DFT results

BiAuS2 (space group No. 166) by HSE06 -> calculated minimum direct energy gap 1.41 eV
SrNd2O4 (space group No. 62) by HSE06 (remark: 4f levels left out) -> calculated minimum direct energy gap 4.75 eV
SrGe2S5 (space group No. 43) by r2SCAN -> calculated minimum direct energy gap 2.28 eV
CaNi2GaO6 (space group No. 12) by HSE06 -> calculated minimum direct energy gap 0.70 eV